| Compound | Space group | Case | Functional | Remark | Result |
|---|---|---|---|---|---|
| Zr2PtSi2Ge | - | (100) film, about 8 Å thick (on the ordered crystal's own axes), with Ti for the outermost Ge | DFT-r2SCAN | - | average DOS within approximately ±0.2 eV of the Fermi level 0.506 states/eV per atom; spin polarization near the Fermi level -6.43 %; max. atomic spin moment m_s 1.022 μB |
| tetragonal Mg₄ScRh₅ | No. 123 | - | DFT-PBEsol | doubtful | average DOS within approximately ±0.2 eV of the Fermi level 0.575 states/eV per atom |